Simulation summary

Ca₂YGaO (calcium yttrium gallium oxide) (space group P4/mmm, no. 123) by r2SCAN => average atomic basin volume of calcium from Bader analysis 14.2 Å^3, average atomic basin volume of yttrium from Bader analysis 18.6 Å^3, average atomic basin volume of gallium from Bader analysis 44.1 Å^3, average atomic basin volume of oxygen from Bader analysis 14.3 Å^3
Ce8TiS17 (space group C2/m) by r2SCAN => average atomic basin volume of cerium from Bader analysis 18.4 Å^3, average atomic basin volume of titanium from Bader analysis 8.8 Å^3, average atomic basin volume of sulfur from Bader analysis 26.0 Å^3
V₂MoPt intermetallic (space group P4/mmm, no. 123) by r2SCAN => average atomic basin volume of vanadium from Bader analysis 10.1 Å^3, average atomic basin volume of molybdenum from Bader analysis 16.9 Å^3, average atomic basin volume of platinum from Bader analysis 20.5 Å^3
Ca₂NiRhGa intermetallic (space group Imm2, no. 44) by r2SCAN => average atomic basin volume of calcium from Bader analysis 14.2 Å^3, average atomic basin volume of nickel from Bader analysis 21.4 Å^3, average atomic basin volume of rhodium from Bader analysis 27.5 Å^3, average atomic basin volume of gallium from Bader analysis 21.4 Å^3
La6PtAu5 (space group Immm) by r2SCAN => average atomic basin volume of lanthanum from Bader analysis 22.3 Å^3, average atomic basin volume of platinum from Bader analysis 30.9 Å^3, average atomic basin volume of gold from Bader analysis 30.3 Å^3
Fe₂CoPdN (iron cobalt palladium nitride) (space group P4/mmm, no. 123) by r2SCAN => average atomic basin volume of iron from Bader analysis 9.9 Å^3, average atomic basin volume of cobalt from Bader analysis 10.3 Å^3, average atomic basin volume of palladium from Bader analysis 17.6 Å^3, average atomic basin volume of nitrogen from Bader analysis 8.5 Å^3
Ba₂EuB₆O₁₂ (space group R3̄, no. 148) by r2SCAN => average atomic basin volume of barium from Bader analysis 25.3 Å^3, average atomic basin volume of europium from Bader analysis 18.7 Å^3, average atomic basin volume of boron from Bader analysis 1.7 Å^3, average atomic basin volume of oxygen from Bader analysis 16.5 Å^3
Mn₂ZnIn intermetallic (space group P4/mmm, no. 123) by r2SCAN => average atomic basin volume of manganese from Bader analysis 14.4 Å^3, average atomic basin volume of zinc from Bader analysis 16.3 Å^3, average atomic basin volume of indium from Bader analysis 20.6 Å^3
BeSO₄ (space group I4̄, no. 82) by r2SCAN => average atomic basin volume of beryllium from Bader analysis 1.4 Å^3, average atomic basin volume of sulfur from Bader analysis 3.3 Å^3, average atomic basin volume of oxygen from Bader analysis 16.2 Å^3
Y6Te3Se2S (space group C2/m) by r2SCAN+rVV10 => average atomic basin volume of yttrium from Bader analysis 16.6 Å^3, average atomic basin volume of tellurium from Bader analysis 39.5 Å^3, average atomic basin volume of selenium from Bader analysis 31.5 Å^3, average atomic basin volume of sulfur from Bader analysis 28.3 Å^3
CrNiSb₂ (chromium nickel antimonide) (space group P3̄m1, no. 164) by r2SCAN => average atomic basin volume of chromium from Bader analysis 13.1 Å^3, average atomic basin volume of nickel from Bader analysis 13.4 Å^3, average atomic basin volume of antimony from Bader analysis 25.2 Å^3
TlPuS₂ (thallium plutonium sulfide) (space group P6₃/mmc, no. 194) by r2SCAN+rVV10 => average atomic basin volume of thallium from Bader analysis 30.5 Å^3, average atomic basin volume of plutonium from Bader analysis 20.5 Å^3, average atomic basin volume of sulfur from Bader analysis 28.3 Å^3